First-principles data

IrNiGeSi (space group #31)
functional: WC
density of states within about 0.2 eV of the Fermi level: 0.178 states/eV per atom

B2 TiNi (space group Pm-3m)
functional: TPSS
density of states within about 0.2 eV of the Fermi level: 1.372 states/eV per atom
mean Fermi velocity: 3.448 10⁵ m/s

MgSnPbBr₆ (space group #149), P = 2 GPa
functional: HSE06@PBE
theoretical band gap: 2.46 eV

ScPb2NbO6 (space group Amm2), -1.5% biaxial strain in the (001) plane
functional: r2SCAN
lattice constant a: 7.942 Å
lattice constant b: 5.754 Å
lattice constant c: 6.018 Å
density: 7.829 g/cm³
mean distance to the nearest neighbour: 2.030 Å
shortest distance from O to its first shell of neighbours: 1.856 Å